Calculated properties

HfSnTe2 in P4mm / BEEF-vdW (remark: doubtful: the cell and its end members may not have kept one structure) / energy of mixing from HfTe and SnTe in the P4/nmm structure 236.7 meV/atom